r2SCAN run on Ni₅Pt₇ (1 1 0) (P4/mmm, no. 123) finished: surface energy = 2.15 J/m²
r2SCAN run on Sr₂ScCrAsO₃ (1 0 1) (P4/nmm, no. 129) finished: surface energy = 0.96 J/m²
r2SCAN run on Sm₂CrNiSi₄ (0 1 0) (Pmmn, no. 59) finished: surface energy = 1.47 J/m²
r2SCAN run on YPd₄Au₇ (2 2 1) (P-1, no. 2) finished: surface energy = 1.07 J/m²
r2SCAN run on Y2Zr2O7 (Amm2), (011) surface finished: surface energy = 0.92 J/m²
r2SCAN run on CrSi (1 0 0) (P2₁3, no. 198), another termination finished: surface energy = 1.93 J/m²
r²SCAN+rVV10 run on Be₂SiC₂ (2 0 1) (P-4m2, no. 115) (remark: may be polar) finished: surface energy = 2.14 J/m²
PBEsol run on ZnGa₂S₄ (0 0 1) (P-42m, no. 111) finished: surface energy = 0.59 J/m²
r²SCAN+rVV10 run on CoBrF (Pmn21), (121) surface (remark: perhaps lowered by a distortion) finished: surface energy = 0.18 J/m²
r2SCAN run on MoMnC (1 0 -1) (P2₁/c, no. 14) finished: surface energy = 2.25 J/m²
r²SCAN+rVV10 run on Sr₂HfS₄ (1 0 -2) (P2₁/c, no. 14) finished: surface energy = 0.65 J/m²
r2SCAN run on LiMn₂Ga (1 1 1) (Fm-3m, no. 225) finished: surface energy = 1.29 J/m²